[r2SCAN+SOC] Sc₂HfN₂ (R3̄m), neutral Sc vacancy, 35-atom simulation cell: density of states within about 0.4 eV of the Fermi level = 0.496 states/eV per atom
[r2SCAN+rVV10] Sr₂MgCu₃As₄ (P4̄m2): density of states within about 0.4 eV of the Fermi level = 0.147 states/eV per atom
[HSE06] Ta5Al3 (Cmmm): density of states within about 0.4 eV of the Fermi level = 0.433 states/eV per atom
[r2SCAN] Ba₆RhSb₂ (P31m): density of states within about 0.4 eV of the Fermi level = 0.786 states/eV per atom
[r2SCAN+rVV10] RhAuSn2 (P-3m1), Ru substituting for Rh, 1 in 9: density of states within about 0.4 eV of the Fermi level = 0.441 states/eV per atom
[AM05] La₄BiAs₂Te (P2/m), neutral Bi vacancy, 32-atom simulation cell: density of states within about 0.4 eV of the Fermi level = 0.481 states/eV per atom
[r2SCAN] TiPtAl5 (P4/mmm), neutral Al vacancy (12-fold site), 28-atom cell: density of states within about 0.4 eV of the Fermi level = 0.398 states/eV per atom
[PBEsol] TiV₅Pd₂ (P4̄m2), Ta substituting for Ti, substitution level 1/4: density of states within about 0.4 eV of the Fermi level = 1.228 states/eV per atom